First-principles data

Ga3Sr2 in C2/c, monoclinic, Ge atom occupying a Ga lattice site (site 3 of 3), 1 in 18 | DFT-HSE06 | density of states within about 0.4 eV of the Fermi level: 0.422 states/eV per atom
Ir8Ni2V in P-1, triclinic | DFT-HSE06 | density of states within about 0.4 eV of the Fermi level: 0.691 states/eV per atom